DFT results

With rev-vdW-DF2, we obtain for AlClI adsorbed on Al/Co-terminated CoAl(110) (remark: this method missed its lab check; a bond is so stretched that an adsorbate may be little more than its pieces; some starts fell apart, so it may be short-lived) a formation energy relative to Al(s), HCl(g), HI(g) and H2(g) of -4.62 eV.

With HSE, we obtain for a germanium vacancy (V_Ge) near the interface of SiO2 with (001)-oriented Si0.75Ge0.25 biaxially strained to match silicon (2.1 Å into the Si0.75Ge0.25 from interface 1, at a site bonded to 1 Ge + 3 Si, Fermi level at the VBM of Si0.75Ge0.25, against Ge) (remark: one site in one model; not checked against measurements) a formation energy (q = +1) of 2.17 eV and a formation energy (q = -2) of 3.52 eV.

With r2SCAN+rVV10//rev-vdW-DF2, we obtain for CH3NCH(ads) on Mo5Si3(110) with Si termination (remark: the same calculation in rev-vdW-DF2 missed its lab check) an E_form (ref. CH4(g), NH3(g), H2(g)) of 1.78 eV.

With HSE06 (relaxed in HSE06), we obtain for the Cl_O defect in amorphous Ga2O3 (for EF at the conduction band minimum and ½Cl2 and ½O2 reservoirs, at the oxygen site formerly bound to gallium at 1.83, 1.91 and 1.92 Å) (remark: a learned potential made the glass; not checked against measurements; one site in one model) a defect formation energy, q = +1 of 3.24 eV.

With r2SCAN+rVV10//rev-vdW-DF2, we obtain for RuO(chd) adsorbed on Ru(10-11) (chd: 1,3-cyclohexadiene) (remark: the same calculation in rev-vdW-DF2 missed its lab check) a formation energy relative to Ru(s), CH4(g), H2O(g) and H2(g) of 4.83 eV.

Calculations on one added water molecule (whole or as two hydroxyls) in amorphous In-Zn oxide (In:Zn = 1:3) (at a site beside a void where it rests at charge 0 as two hydroxyls, with O bonded to Zn at 1.95 Å, In at 2.12 Å, and O bonded to Zn at 1.94 Å, Zn at 2.03 Å, In at 2.24 Å, Fermi level at the conduction band minimum, against water vapour) with HISS (remark: a learned potential made the glass; not checked against measurements, and a related check on crystals missed; without dispersion; one site in one model) yield a defect formation energy, q = 0 of -0.83 eV.

With HSE, we obtain for the Cl_O defect in a-In-Ga-Zn-O with a cation ratio of In:Ga:Zn = 2:1:2 (O site with d(O–Zn) = 1.88 Å, d(O–Ga) = 2.07 Å and d(O–In) = 2.16, 2.34 Å in the defect-free cell, εF at CBM, μ = ½E(Cl2) and ½E(O2)) (remark: a learned potential made the glass; not checked against measurements; one site in one model) a defect formation energy, q = +1 of 1.97 eV and a defect formation energy, q = -1 of 3.13 eV.

Calculations on an O vacancy in amorphous In-Ga-Zn oxide (In:Ga:Zn = 3:2:1) (mean over sites, Fermi level at the conduction band minimum, against ½O2) with HSE (remark: a learned potential made the glass; not checked against measurements) yield a defect formation energy, q = +2 of 3.01 eV.

With RPBE//rev-vdW-DF2, we obtain for Al(CH3CH(CH2)CH3)Cl* on Al/Rh-terminated RhAl(110) (remark: the same calculation in rev-vdW-DF2 missed its lab check) a formation energy relative to Al(s), CH4(g), HCl(g) and H2(g) of 1.13 eV.

Calculations on C2H5 adsorbed on Al3Sc(111) exposing both Al and Sc atoms with r2SCAN+rVV10//rev-vdW-DF2 (remark: the same calculation in rev-vdW-DF2 missed its lab check) yield a formation energy relative to CH4(g) and H2(g) of 1.01 eV.

Calculations on SiCl adsorbed on Si-terminated TiSi(210) (axes b < c < a) with optB88-vdW//rev-vdW-DF2 (remark: the same calculation in rev-vdW-DF2 missed its lab check) yield an E_form (ref. SiH4(g), HCl(g), H2(g)) of -1.17 eV.

Calculations on the F_O defect in a-In-Ga-Zn-O with a cation ratio of In:Ga:Zn = 5:1:3 (O site with d(O–Ga) = 1.85 Å and d(O–Zn) = 1.94, 1.95 Å in the defect-free cell, εF at CBM, μ = ½E(F2) and ½E(O2)) with HISS (remark: a learned potential made the glass; not checked against measurements; one site in one model) yield a defect formation energy, q = +1 of -0.15 eV and a defect formation energy, q = -1 of 0.44 eV.

With RPBE//rev-vdW-DF2, we obtain for chain-C6 adsorbed on Al-terminated γ-TiAl(110) (chain-C6: a chain of bare carbon atoms) (remark: the same calculation in rev-vdW-DF2 missed its lab check) a formation energy relative to CH4(g) and H2(g) of 9.89 eV.

Calculations on an interstitial N2 molecule in amorphous In-Ga-Zn oxide (In:Ga:Zn = 1:4:1) (at the edge of a void, where it stays intact as N2 at net charge 0, neither N attached to a metal, electron chemical potential at the CBM, N2 gas reservoir) with HSE (remark: a learned potential made the glass; not checked against measurements; without dispersion; one site in one model) yield a defect formation energy, q = 0 of 1.57 eV.

Calculations on Cu(cod) adsorbed on Al-terminated θ-CuAl2(001) (cod: 1,5-cyclooctadiene) with r2SCAN+rVV10//rev-vdW-DF2 (remark: the same calculation in rev-vdW-DF2 missed its lab check) yield a formation energy w.r.t. Cu(s) + CH4(g) + H2(g) of 7.97 eV.

With optB88-vdW//rev-vdW-DF2, we obtain for SiCH3 adsorbed on Cu(111) (remark: the same calculation in rev-vdW-DF2 missed its lab check) an E_form (ref. CH4(g), SiH4(g), H2(g)) of 0.13 eV.

Calculations on Mo(OH)Cl4* on tetragonal MoSi2(110) (Mo/Si termination) with optB88-vdW//rev-vdW-DF2 (remark: the same calculation in rev-vdW-DF2 missed its lab check) yield a formation energy relative to Mo(s), HCl(g), H2O(g) and H2(g) of -6.36 eV.

Calculations on CH2NC(CH2)N(ads) on NiSi2(111) with Si termination with r2SCAN+rVV10//rev-vdW-DF2 (remark: the same calculation in rev-vdW-DF2 missed its lab check) yield an E_form (ref. CH4(g), NH3(g), H2(g)) of 4.53 eV.

Calculations on the N_O defect in a-In-Ga-Zn-O with a cation ratio of In:Ga:Zn = 1:1:2 (EF at CBM, vs. ½N2 and ½O2, original O-site coordination: 1 Ga (1.83 Å) + 3 Zn (1.95, 1.97, 2.05 Å)) with DD-PBE0 (remark: a learned potential made the glass; not checked against measurements, and a related check on crystals missed; one site in one model) yield a defect formation energy, q = +1 of 7.04 eV and a defect formation energy, q = -1 of 3.33 eV.

Calculations on PtO(acac) adsorbed on the Pt(111) surface (acac: acetylacetonate) with optB88-vdW//rev-vdW-DF2 (remark: the same calculation in rev-vdW-DF2 missed its lab check) yield a formation energy relative to Pt(s), CH4(g), H2O(g) and H2(g) of 6.25 eV.

With RPBE//rev-vdW-DF2, we obtain for CCHCHCCCO adsorbed on Mo(111) (remark: the same calculation in rev-vdW-DF2 missed its lab check) an E_form (ref. CH4(g), H2O(g), H2(g)) of 7.52 eV.

Calculations on the Si-terminated HfSi(210) slab with SiClI adsorbed (bulk axes b < c < a) with RPBE//rev-vdW-DF2 (remark: the same calculation in rev-vdW-DF2 missed its lab check) yield a formation energy relative to HCl(g), SiH4(g), HI(g) and H2(g) of -1.94 eV.

With r2SCAN+rVV10, we obtain for an O vacancy near the interface of an amorphous HfO2 layer on a WSe2 monolayer (in a-HfO2, 2.0 Å from interface 2, site bonded to 3 Hf, EF at the monolayer WSe2 VBM, referenced to molecular O2) (remark: one site in one model; a lower structure may be missing; not checked against measurements) a formation energy (q = +2) of 3.43 eV.

With optB88-vdW//rev-vdW-DF2, we obtain for Ir(C2H5)Cl2 adsorbed on Ir(111) (remark: the same calculation in rev-vdW-DF2 missed its lab check; some starts fell apart, so it may be short-lived) a formation energy relative to Ir(s), CH4(g), HCl(g) and H2(g) of 0.13 eV.